{"formula": "O vacancy with added H near the amorphous Al2O3/amorphous InGa3Zn2O8 interface", "case": "0.4 Å into the amorphous Al2O3 from interface 2", "xc": "HSE06 hybrid DFT", "remark": "one site in one model; one charge is only metastable; the passivant doesn't stay bonded at the defect; includes a wider rearrangement of the stack; this method missed its lab check", "transition level above valence band of amorphous InGa3Zn2O8 (+3/+1) [eV]": 2.89}
{"formula": "an O vacancy with added H near the interface of amorphous HfO2 on amorphous InGa3Zn2O8", "case": "2.0 Å into the amorphous HfO2 from interface 1", "xc": "TASK", "remark": "one site in one model; one charge is only metastable; the passivant doesn't stay bonded at the defect; includes a wider rearrangement of the stack; the same calculation in HSE06 missed its lab check", "transition level above valence band of amorphous InGa3Zn2O8 (+3/+1) [eV]": 3.41}